First-principles data

wurtzite AlN, Al-site Ti adjacent to Al-site Mg, charge -1, spin 1/2, about Cs symmetry, nucleus: Al with 4 N at 1.85 to 1.89 Å, 3.03 Å from the atom with the most spin, mean of 2 alike by DD-PBE0 on HSE06 geometries -> quadrupole coupling eQVzz/h of ²⁷Al -3.45 MHz, net spin on the atom (in its Voronoi cell) 0.004 electrons
theta-Al₂O₃, Al-site Si adjacent to Al-site Hf, charge -1, spin 1/2, on the Al site with 4 O at a mean 1.77 Å and the Al site with 6 O at a mean 1.93 Å, about Cs symmetry, nucleus: Al with 4 O at 1.76 to 1.81 Å, 2.98 Å from the atom with the most spin, mean of 2 alike by r2SCAN on HSE06 geometries -> quadrupole coupling eQVzz/h of ²⁷Al -5.25 MHz, net spin on the atom (in its Voronoi cell) 0.159 electrons